First-principles data

At the transition-state theory on rev-vdW-DF2//r2SCAN+rVV10 level, the reaction OH* + triazole → C2H2N3* + H2O (triazole = 1,2,4-triazole) on methylated amorphous SiO2 as a model for SiOCH, with 2.8 Si–CH3 nm⁻² and 1.4 OH nm⁻² (10 Pa gas pressure, 1.45 nm² cell) (remark: this method missed its lab check on sticking probabilities; one patch of a glass that a learned potential made; the slab may have a lower form) shows a log10(r_net / s⁻¹) per site at 150 °C, competing reactions neglected of -7.9, a log10(r_net / s⁻¹) per site at 250 °C, competing reactions neglected of -6.6, a log10(r_net / s⁻¹) per site at 350 °C, competing reactions neglected of -5.7 and a log10(r_net / s⁻¹) per site at 450 °C, competing reactions neglected of -5.0.